Calculated properties

Task: estimate the r2SCAN+rVV10 result for NiTeSe (space group No. 156).
Answer: formation energy per atom -0.29 eV per atom

Q: What does optB86b-vdW give for Cs2CaSbI (space group P4/nmm)?
A: The formation energy per atom is -1.15 eV per atom.